{"compound": "gaseous InMe(NEtMe)", "system": "name: (ethylmethylamido)(methyl)indium", "method": "ωB97X-D3(BJ)", "Hirshfeld charge on the In atom [e]": 0.39, "Hirshfeld charge on the methyl ligand [e]": -0.16, "Hirshfeld charge on the ethylmethylamido ligand [e]": -0.23, "Hirshfeld spin population on the In atom": 0.69, "Hirshfeld spin population on the methyl ligand": 0.20, "Hirshfeld spin population on the ethylmethylamido ligand": 0.11}
{"compound": "gaseous InMe(NHMe)⁺", "system": "singlet, cation of: methyl(methylamido)indium", "method": "ωB97X-D3(BJ)", "Hirshfeld charge on the In atom [e]": 0.96, "Hirshfeld charge on the methyl ligand [e]": 0.06, "Hirshfeld charge on the methylamido ligand [e]": -0.02}